DFT results

## rhombohedral CuIr (R$\bar{3}$m), relaxed from C2/m
PET-OMat-S (machine-learned potential) results
total energy with respect to the CuPt structure type: 0.000 meV/atom

## tetragonal AlTa (P4/mmm)
MACE-MPA-0 (machine-learned potential) results
total energy with respect to the CuPt structure type: -133.4 meV/atom

## B2 FeCo
PBE results
remark: doubtful: it includes the strain energy of another functional's geometry
total energy with respect to the CuPt structure type: -129.7 meV/atom

## tetragonal PtCu (P4/mmm)
rSCAN results
remark: doubtful: it includes the strain energy of another functional's geometry
total energy with respect to the CuPt structure type: 27.19 meV/atom

## cubic ordered Hf$_{0.5}$Zr$_{0.5}$ (Pm$\bar{3}$m)
PBE results
remark: doubtful: it includes the strain energy of another functional's geometry
total energy with respect to the CuPt structure type: 75.91 meV/atom

## NiCu (Cmmm)
LAK results
remark: doubtful: it includes the strain energy of another functional's geometry
total energy with respect to the CuPt structure type: 45.81 meV/atom